## Hf<sub>0.5</sub>Zr<sub>0.5</sub>O<sub>2</sub> with the monoclinic P21/c structure, Ba acceptors on 6.25% of the cation sublattice, O-site vacancies (3.12%) providing charge compensation, film constrained in plane to the (001) net of the polar phase, biaxially strained by 0%, own lowest-energy orientation, alloy modeled by one Hf<sub>15</sub>Zr<sub>15</sub>Ba<sub>2</sub>O<sub>62</sub> SQS
r2SCAN+rVV10 results
monoclinic angle: 98.0 degrees
volume per cation site: 34.87 Å³
mean in-plane stress (positive if tensile): -0.6 GPa

## monoclinic (P21/c) Hf0.5Zr0.5O2 with Al on 9.38% of the cation sites and V on 9.38% of the cation sites, stress-free, one quasi-random Hf13Zr13Al3V3O64 cell
r2SCAN+rVV10 results
monoclinic angle: 97.9 degrees
volume per cation site: 33.95 Å³

## m-phase HfO<sub>2</sub> (P21/c), Sr dopant at 3.12% of cation sites, O vacancies at 1.56% (charge-compensating) and 1.56% (uncompensated) of O sites, relaxed lattice parameters and positions (zero stress), one Hf<sub>31</sub>SrO<sub>62</sub> SQS, no configurational averaging
r2SCAN+rVV10 results
monoclinic angle: 99.0 degrees
volume per cation site: 34.35 Å³

## m-phase ZrO<sub>2</sub> (P21/c), Sr dopant at 3.12% of cation sites, O vacancies at 1.56% (charge-compensating) and 1.56% (uncompensated) of O sites, relaxed lattice parameters and positions (zero stress), one Zr<sub>31</sub>SrO<sub>62</sub> SQS, no configurational averaging
r2SCAN+rVV10 results
monoclinic angle: 98.8 degrees
volume per cation site: 35.13 Å³